DFT results

a-In–Ga–Zn–O with cation ratio In:Ga:Zn = 5:1:3, O atom (neighbours Zn at 1.96 Å (which has 3 O), In at 2.10 Å (6 O), Zn at 2.10 Å (5 O), In at 2.21 Å (5 O); 3.01 Å from the defect) at an O vacancy (charge +1; the missing O was bonded to 2 In and 2 Zn; nearest metals Zn at 1.7 Å, In at 2.1 Å, In at 2.2 Å, Zn at 2.9 Å and Zn at 3.4 Å); r2SCAN (remark: not checked against measurements; a learned potential made the glass; the structure isn't a minimum in HSE06; it may ionize in a larger cell; this form is never the stable one in HSE06); oxygen-17 isotropic hyperfine coupling (HFC) -40.5 MHz; ¹⁷O hyperfine principal value (smallest in magnitude) -32.9 MHz; ¹⁷O hyperfine principal value (intermediate in magnitude) -33.2 MHz; oxygen-17 principal hyperfine parameter A of largest magnitude -55.3 MHz
a-In–Ga–Zn–O with cation ratio In:Ga:Zn = 2:1:1, O atom (neighbours Ga at 1.83 Å (which has 4 O), Zn at 1.92 Å (3 O), Zn at 1.97 Å (3 O); 3.11 Å from the defect) at an O vacancy (charge +1; the missing O was bonded to 3 In and 1 Zn; nearest metals Zn at 1.9 Å, In at 2.0 Å, In at 2.4 Å, In at 2.7 Å and Zn at 3.5 Å); r2SCAN (remark: not checked against measurements; a learned potential made the glass; this form is never the stable one in HSE06); oxygen-17 isotropic hyperfine coupling (HFC) -37.9 MHz; ¹⁷O hyperfine principal value (smallest in magnitude) -28.3 MHz; ¹⁷O hyperfine principal value (intermediate in magnitude) -28.6 MHz; oxygen-17 principal hyperfine parameter A of largest magnitude -56.6 MHz
In-Zn-O in the amorphous phase (In:Zn at. ratio 1:2), O atom (neighbours Zn at 1.92 Å (which has 5 O), In at 2.09 Å (6 O), In at 2.14 Å (5 O), Zn at 2.14 Å (5 O); 2.5 Å from the defect) at interstitial H (charge 0; as H on metal; nearest metals Zn at 1.7 Å, In at 2.2 Å, Zn at 2.3 Å, Zn at 2.7 Å and In at 3.2 Å); HSE06 on r2SCAN geometries (remark: a learned potential made the glass; the structure isn't a minimum in HSE06; this form is never the stable one in HSE06); oxygen-17 isotropic hyperfine coupling (HFC) -6.4 MHz; ¹⁷O hyperfine principal value (smallest in magnitude) 8.3 MHz; ¹⁷O hyperfine principal value (intermediate in magnitude) 8.4 MHz; oxygen-17 principal hyperfine parameter A of largest magnitude -36.0 MHz
amorphous InGaZnO4 (cooled at 3 K/ps), O atom (neighbours Ga at 1.91 Å (which has 5 O), Zn at 1.94 Å (3 O), In at 2.12 Å (5 O); 2.93 Å from the defect) at an O vacancy (charge +1; the missing O was bonded to 1 In, 1 Ga and 2 Zn; nearest metals Ga at 1.6 Å, In at 2.1 Å, Zn at 2.5 Å, Zn at 2.5 Å and Zn at 3.7 Å); LAK on r2SCAN geometries (remark: not checked against measurements; a learned potential made the glass; this form is never the stable one in HSE06); oxygen-17 isotropic hyperfine coupling (HFC) -45.7 MHz; ¹⁷O hyperfine principal value (smallest in magnitude) -33.2 MHz; ¹⁷O hyperfine principal value (intermediate in magnitude) -33.4 MHz; oxygen-17 principal hyperfine parameter A of largest magnitude -70.4 MHz
amorphous Ga-Zn oxide (Ga:Zn = 1:5), O atom (neighbours Ga at 1.85 Å (which has 4 O), Zn at 1.90 Å (4 O), Zn at 1.92 Å (3 O); 2.45 Å from the defect) at interstitial H (charge 0; as H on metal; nearest metals Zn at 1.6 Å, Zn at 1.7 Å, Zn at 2.6 Å, Zn at 2.7 Å and Ga at 3.3 Å); LAK on r2SCAN geometries (remark: a learned potential made the glass; the structure isn't a minimum in HSE06; this form is never the stable one in HSE06); oxygen-17 isotropic hyperfine coupling (HFC) -13.8 MHz; ¹⁷O hyperfine principal value (smallest in magnitude) -1.4 MHz; ¹⁷O hyperfine principal value (intermediate in magnitude) -1.7 MHz; oxygen-17 principal hyperfine parameter A of largest magnitude -38.4 MHz
In-Ga-O in the amorphous phase (In:Ga at. ratio 2:1), O atom (neighbours Ga at 1.86 Å (which has 4 O), In at 2.22 Å (5 O), In at 2.24 Å (6 O); 2.43 Å from the defect) at an O vacancy (charge +1; the missing O was bonded to 2 In and 2 Ga; nearest metals In at 1.8 Å, Ga at 2.0 Å, In at 2.3 Å, Ga at 2.8 Å and Ga at 3.4 Å); r2SCAN (remark: not checked against measurements; a learned potential made the glass; it may ionize in a larger cell; this form is never the stable one in HSE06); oxygen-17 isotropic hyperfine coupling (HFC) -80.0 MHz; ¹⁷O hyperfine principal value (smallest in magnitude) -70.0 MHz; ¹⁷O hyperfine principal value (intermediate in magnitude) -71.0 MHz; oxygen-17 principal hyperfine parameter A of largest magnitude -100 MHz
amorphous In-Ga-Zn oxide (In:Ga:Zn = 1:3:2), O atom (neighbours Ga at 1.82 Å (which has 3 O), Ga at 1.83 Å (4 O); 2.67 Å from the defect) at an O vacancy (charge +1; the missing O was bonded to 2 Ga and 1 Zn; nearest metals Ga at 1.6 Å, Ga at 1.9 Å, Zn at 2.1 Å, Zn at 3.8 Å and Ga at 3.8 Å); HSE06 on r2SCAN geometries (remark: not checked against measurements; a learned potential made the glass; this form is never the stable one in HSE06); oxygen-17 isotropic hyperfine coupling (HFC) -43.4 MHz; ¹⁷O hyperfine principal value (smallest in magnitude) -28.2 MHz; ¹⁷O hyperfine principal value (intermediate in magnitude) -28.7 MHz; oxygen-17 principal hyperfine parameter A of largest magnitude -73.5 MHz
In-Zn-O in the amorphous phase (In:Zn at. ratio 1:1), O atom (neighbours Zn at 2.04 Å (which has 4 O), In at 2.09 Å (4 O), In at 2.21 Å (6 O), In at 2.26 Å (6 O); 3.61 Å from the defect) at an O vacancy (charge +1; the missing O was bonded to 2 In and 1 Zn; nearest metals In at 2.0 Å, Zn at 2.1 Å, In at 2.2 Å, In at 3.1 Å and In at 3.3 Å); HSE06 on r2SCAN geometries (remark: not checked against measurements; a learned potential made the glass; it may ionize in a larger cell; this form is never the stable one in HSE06); oxygen-17 isotropic hyperfine coupling (HFC) -28.9 MHz; ¹⁷O hyperfine principal value (smallest in magnitude) -21.7 MHz; ¹⁷O hyperfine principal value (intermediate in magnitude) -21.8 MHz; oxygen-17 principal hyperfine parameter A of largest magnitude -43.1 MHz
Ga-Zn-O in the amorphous phase (Ga:Zn at. ratio 1:1), O atom (neighbours Ga at 1.78 Å (which has 3 O), Ga at 1.82 Å (4 O); 2.78 Å from the defect) at an O vacancy holding two H (charge +1; as H2; the missing O was bonded to 2 Ga and 2 Zn; nearest metals Ga at 1.9 Å, Zn at 2.4 Å, Zn at 3.0 Å, Zn at 3.0 Å and Ga at 3.1 Å); LAK on r2SCAN geometries (remark: not checked against measurements; a learned potential made the glass; this form is never the stable one in HSE06); oxygen-17 isotropic hyperfine coupling (HFC) -52.4 MHz; ¹⁷O hyperfine principal value (smallest in magnitude) -42.3 MHz; ¹⁷O hyperfine principal value (intermediate in magnitude) -43.1 MHz; oxygen-17 principal hyperfine parameter A of largest magnitude -71.8 MHz
amorphous Ga-Zn oxide (Ga:Zn = 1:2), O atom (neighbours Zn at 1.94 Å (which has 4 O), Zn at 1.99 Å (4 O), Zn at 2.02 Å (4 O), Zn at 2.06 Å (5 O); 2.35 Å from the defect) at interstitial H (charge 0; as H on metal; nearest metals Zn at 1.7 Å, Zn at 1.8 Å, Zn at 1.9 Å, Zn at 2.8 Å and Zn at 3.5 Å); r2SCAN (remark: a learned potential made the glass; the structure isn't a minimum in HSE06; this form is never the stable one in HSE06); oxygen-17 isotropic hyperfine coupling (HFC) -49.2 MHz; ¹⁷O hyperfine principal value (smallest in magnitude) -25.0 MHz; ¹⁷O hyperfine principal value (intermediate in magnitude) -25.3 MHz; oxygen-17 principal hyperfine parameter A of largest magnitude -97.3 MHz
a-In–Ga–Zn–O with cation ratio In:Ga:Zn = 1:2:1, O atom (neighbours Ga at 1.84 Å (which has 3 O), Ga at 1.90 Å (4 O), Ga at 1.92 Å (4 O); 2.83 Å from the defect) at an O vacancy (charge +1; the missing O was bonded to 3 Ga; nearest metals Ga at 1.8 Å, Ga at 1.9 Å, Ga at 2.1 Å, Zn at 2.7 Å and Ga at 3.6 Å); LAK on r2SCAN geometries (remark: not checked against measurements; a learned potential made the glass; this form is never the stable one in HSE06); oxygen-17 isotropic hyperfine coupling (HFC) -59.6 MHz; ¹⁷O hyperfine principal value (smallest in magnitude) -47.8 MHz; ¹⁷O hyperfine principal value (intermediate in magnitude) -48.2 MHz; oxygen-17 principal hyperfine parameter A of largest magnitude -82.8 MHz
a-In–Ga–Zn–O with cation ratio In:Ga:Zn = 1:1:4, O atom (neighbours Zn at 1.93 Å (which has 4 O), Zn at 1.95 Å (4 O), Zn at 1.95 Å (4 O), Zn at 2.31 Å (5 O); 2.36 Å from the defect) with the most spin in its sphere at interstitial H (charge 0; as H on metal; nearest metals Zn at 1.8 Å, Zn at 2.0 Å, In at 2.4 Å, Zn at 2.6 Å and In at 3.0 Å); LAK on r2SCAN geometries (remark: a learned potential made the glass; the structure isn't a minimum in HSE06; this form is never the stable one in HSE06); oxygen-17 isotropic hyperfine coupling (HFC) -44.0 MHz; ¹⁷O hyperfine principal value (smallest in magnitude) -8.0 MHz; ¹⁷O hyperfine principal value (intermediate in magnitude) -8.0 MHz; oxygen-17 principal hyperfine parameter A of largest magnitude -117 MHz